DFT results

| crystal | space group | system | theory | remark | surface energy γ [J/m²] |
|---|---|---|---|---|---|
| MgPt4In | I4/mmm | (001) surface | PBEsol | - | 1.1 |
| TaIrAu(010) surface | No. 62 | - | r2SCAN | - | 2.3 |
| Ir2Sn2Sb(20-21) surface | No. 194 | - | r2SCAN | - | 1.1 |
| FeNiSi4(100) surface | No. 123 | without spin polarization | r2SCAN | - | 1.8 |
| NbAg(103) surface | No. 129 | - | r2SCAN | - | 1.6 |
| YAc8Sc7O24(10-1) surface | No. 2 | - | r2SCAN | - | 1.2 |
| CdZnS2(01-12) surface | No. 155 | - | r2SCAN+rVV10 | - | 0.4 |
| Ca3TbAu2As4(0001) surface | No. 166 | - | r2SCAN | - | 1.0 |
| Hf3SnO8(111) surface | No. 3 | - | r2SCAN | - | 1.5 |
| Sc3Ni7B2(02-21) surface | No. 166 | without spin polarization | r2SCAN | - | 2.2 |
| potassium oxalate(001) surface | No. 55 | - | r2SCAN+rVV10 | - | 0.5 |
| ZrSe(001) surface | No. 109 | - | r2SCAN | - | 1.4 |
| Sb2SeS2(101) surface | No. 12 | - | r2SCAN+rVV10 | - | 0.2 |
| LaRh2B2(116) surface | No. 139 | - | PBEsol | - | 1.9 |
| NaSr6O6F(2-11) surface | No. 1 | - | PBEsol | - | 0.5 |
| BeGeN2 | Pna21 | (320) surface | r2SCAN | may be polar | 2.4 |